Calculated properties

Compound; Space group; Case; experimental value; Functional; Electron band mass [m_e]
zinc-blende GaP; F-43m; +1.6% biaxial strain in the (001) plane; GaP (F-43m): electron mass = 0.25 m_e (n-type, cyclotron mass, B along [100], pulsed-field cyclotron resonance); r2SCAN; 0.31
Cu2InGaO4; R-3m; -; -; PBEsol; 0.47